DFT results

With optB88-vdW, we obtain for CuTiGe [P4/nmm, #129] a density of states within about 0.2 eV of the Fermi level of 0.502 states/eV per atom. Calculations on Al5Nb [Cm, #8] with GAM yield a density of states within about 0.2 eV of the Fermi level of 0.401 states/eV per atom. With rVV10, we obtain for PtZrHfS6 [Cm, #8] a volume of 22 Å³ per atom. With GGA-PBEsol, we obtain for MgNi2Ga [P4/mmm] (on the lattice of MgPd2Ga) a net moment of 0.0 μB per atom. Calculations on AlGaAsSb [Pmm2, #25] (at 3 GPa) with GGA-PBEsol (remark: without LO-TO splitting) yield a top optical phonon of 360 cm⁻¹. Calculations on Hf6CNO [P312, #149] with HSE yield an energy of formation of -1.2 eV per atom. Calculations on Sn2Ag4Se3STe2 [P1, #1] with HSE yield a calculated smallest direct gap of 0.920 eV. With PET-MAD-S 1.6 (machine-learned potential), we obtain for CuNaC2 [P4/mmm, #123] a volume of 17 Å³ per atom. With DFT-LDA, we obtain for Sn2AlLa [P-3m1, #164] (on the lattice of LaAlGe2) a density of states within about 0.2 eV of the Fermi level of 0.422 states/eV per atom. With HSE, we obtain for PdRuNb [P63/mmc, #194] a calculated band gap of 0.0 eV. With LAK, we obtain for AgLaPbSeTe2 [Cmcm, #63] a calculated band gap of 1.5 eV. Calculations on CuPtMo2 [Pmm2, #25] with HSE (remark: doubtful: it includes the strain energy of another functional's geometry) yield an energy of formation of 0.0 eV per atom.